Computed values

| Crystal | Case | Method | Remark | Binding energy (positive if bound) relative to interstitial H 6.7 Å into the Si0.5Ge0.5 (Fermi level at mid-gap of Si0.5Ge0.5) [eV] | Binding energy (positive if bound) relative to interstitial H 6.7 Å into the Si0.5Ge0.5 (Fermi level at the CBM of Si0.5Ge0.5) [eV] |
|---|---|---|---|---|---|
| Si dangling bond (back-bonded to one Ge, one O and one Si) with added H near the interface between HfO2/SiO2 and Si0.5Ge0.5(001) strained to the Si lattice | distance into Si0.5Ge0.5 from interface 1: 0.6 Å (upper (001) face of Si0.5Ge0.5, SiO2 overlayer) | r²SCAN | one site in one model; a lower structure may be missing; the same calculation in HSE06 missed its lab check | 2.55 | 2.34 |